Calculated properties

amorphous InGaZnO4 of low density (5.53 g/cm³), Zn atom (neighbours O at 1.95, 1.96, 1.98 and 2.09 Å; nearest metal Zn at 2.89 Å; 2.54 Å from the defect) at interstitial H (charge +1; as a hydroxyl; nearest metals Zn at 2.5 Å, In at 2.6 Å, Zn at 2.6 Å, Ga at 2.7 Å and Zn at 2.9 Å) by LAK on r2SCAN geometries (remark: such values missed their lab check; a learned potential made the glass; the structure isn't a minimum in HSE06; includes a lasting rearrangement of the glass) -> ⁶⁷Zn NQCC (C_Q) 26.8 MHz, quadrupole asymmetry parameter η 0.76
amorphous multicomponent oxide with In, Ga and Zn cations in a mole ratio of 1:1:2, Zn atom (bonded to 4 O at 1.92 to 2.01 Å), defect-free, melt-quenched sample 5 by HSE06 on r2SCAN geometries (remark: such values missed their lab check; a learned potential made the glass) -> ⁶⁷Zn NQCC (C_Q) 21.5 MHz
amorphous ternary oxide containing indium and zinc in a mole ratio of 1 to 3, Zn atom (bonded to 4 O; 3.73 Å from the defect) at an O vacancy holding one H (charge +1; as H on metal; the missing O was bonded to 1 In and 3 Zn; nearest metals Zn at 1.9 Å, Zn at 1.9 Å, Zn at 2.5 Å, In at 2.7 Å and In at 3.3 Å) by r2SCAN (remark: such values missed their lab check; a learned potential made the glass; the structure isn't a minimum in HSE06) -> ⁶⁷Zn NQCC (C_Q) 14.7 MHz, quadrupole asymmetry parameter η 0.71
amorphous multicomponent oxide with In, Ga and Zn cations in a mole ratio of 1:1:4, Zn atom (bonded to 4 O; 2.50 Å from the defect) at an O vacancy holding two H (charge +2; as one H on metal and a hydroxyl; the missing O was bonded to 1 In and 3 Zn; nearest metals Zn at 1.9 Å, Zn at 2.0 Å, Zn at 2.4 Å, In at 2.6 Å and Ga at 3.1 Å) by HSE06 on r2SCAN geometries (remark: such values missed their lab check; a learned potential made the glass) -> ⁶⁷Zn NQCC (C_Q) -21.1 MHz